DFT (r2SCAN) gives the (11-3) surface of Ta8Nb3W2 [P-1] a surface energy of 2.62 J/m2.
DFT (r2SCAN) gives the (10-10) surface of TiMoN2 [P63/mmc] a surface energy of 1.28 J/m2.
RPBE gives the RbMo3Te3 (10-10) surface [P63/m, No. 176] a surface energy of 0.09 J/m2.
DFT (r2SCAN) gives the (311) surface of BaAg2Au3 [Cmcm] a surface energy of 0.70 J/m2.